First-principles data

| Crystal | Case | Method | Remark | Result |
|---|---|---|---|---|
| Mg-containing Σ = 17 (530)[001] symmetrical tilt boundary in BCC Mo | solute coverage 1.15 atoms/nm² | GGA-PBEsol | the same calculation in r2SCAN missed its lab check | segregation energy from its most stable site in bulk Mo (negative if bound) (most stable site) -0.29 eV |
| silicon diffusion along the CSL heterointerface of Mo(110) and β-phase Si$_3$N$_4$(0001) | periodic interface cell with 15:2 surface cells, 19.5° between the lattices, Si$_3$N$_4$ strain 3.6% × 1.5% | r²SCAN | this method missed its lab check; an idealized interface | segregation energy from its most stable site in bulk Mo (negative if bound) -0.67 eV |
| Mg diffusion along the coincidence interface of Mo(001) with TiN(001) | periodic interface cell with 8:9 surface cells, 45° between the lattices, TiN strain -0.7% × -0.7% | GGA-PBEsol | the same calculation in r2SCAN missed its lab check; an idealized interface | segregation energy from its most stable site in bulk Mo (negative if bound) -0.81 eV |
| O diffusion along the coincidence interface of Mo(110) with two sheets of graphene | 16:22 coincidence cell, 6.2° rotation, graphene strained -0.1% and -2.6% | RPBE+D4 | the same calculation in r2SCAN missed its lab check; an idealized interface; its electronic state is unsure; its dispersion energy is unsure | segregation energy from its most stable site in bulk Mo (negative if bound) -3.38 eV |